First-principles data

Q: What does DFT (r2SCAN) give for Na₃Ga₃WO₁₄As₂ (#150)?
A: The shear modulus is 32 GPa and the Young's modulus (Y) is 83 GPa.

Task: estimate the r²SCAN+rVV10 result for ZrSiBi (I4/mmm).
Answer: shear modulus 69 GPa and Young's modulus (Y) 167 GPa

Task: estimate the r²SCAN+rVV10 result for IrBa₄O₆ (#167).
Answer: shear modulus 40 GPa and Young's modulus (Y) 106 GPa

Q: What does DFT (r2SCAN) give for GaY₄LiSi₂ (#140)?
A: The shear modulus is 40 GPa and the Young's modulus (Y) is 100 GPa.

Q: What does DFT (r2SCAN) give for CuZr₄P₅ (#10)?
A: The shear modulus is 64 GPa and the Young's modulus (Y) is 161 GPa.

Task: estimate the DFT (r2SCAN) result for Pt₂W₂C (#194).
Answer: shear modulus 112 GPa and Young's modulus (Y) 299 GPa

Q: What does r²SCAN+U+rVV10 give for Cu₁₃O₇ (#12)?
A: The shear modulus is 7 GPa and the Young's modulus (Y) is 20 GPa.

Q: What does DFT (r2SCAN) give for Cr3Si-type PtNb₃?
A: The shear modulus is 87 GPa and the Young's modulus (Y) is 231 GPa.

Task: estimate the r²SCAN+rVV10 result for InClF2 (P-1).
Answer: shear modulus 11 GPa and Young's modulus (Y) 27 GPa

Q: What does DFT (r2SCAN) give for TiAl2Ge (I4/mmm)?
A: The shear modulus is 70 GPa and the Young's modulus (Y) is 175 GPa.

Task: estimate the DFT (r2SCAN) result for Zn₃Ru (#139).
Answer: shear modulus 53 GPa and Young's modulus (Y) 143 GPa

Task: estimate the r²SCAN+U result for KLiCu2Si4O10F2 (P-1).
Answer: shear modulus 30 GPa and Young's modulus (Y) 80 GPa